Q: What does DFT (LDA) give for perovskite BaTiO3 with 6 La for Ba and 6 Al for Ti in 8 formula units (one quasi-random cell, stress-free) (remark: not checked against measurements)?
A: The energy with respect to 0.25 BaTiO3 + 0.75 LaAlO3 in their perovskite phases is 103.7 meV per formula unit.